Calculated properties

crystal & case & theory & remark & log10 r (r in s⁻¹ per free site), from the gas phase at 1 Torr and 100 °C & log10 r (r in s⁻¹ per free site), from the gas phase at 1 Torr and 200 °C & log10 r (r in s⁻¹ per free site), from the gas phase at 1 Torr and 300 °C & log10 r (r in s⁻¹ per free site), from the gas phase at 1 Torr and 400 °C & log10 of the surface reaction rate constant in s⁻¹, starting from the adsorbed state, at 100 °C & log10 of the surface reaction rate constant in s⁻¹, starting from the adsorbed state, at 200 °C \\
\hline
Si(100)-(2×1), with one H on each dimer atom & reaction Si-H* + MoO2Cl2 → Si-Cl* + MoHO2Cl (ligand's swap with surface hydrogen), 1.18 nm² cell & transition-state theory on HSE06-D3(BJ)//r²SCAN+rVV10 with a ωB97M-V cluster correction & not checked against measurements & -6.3 & -4.8 & -3.9 & -3.2 & -1.8 & 1.2 \\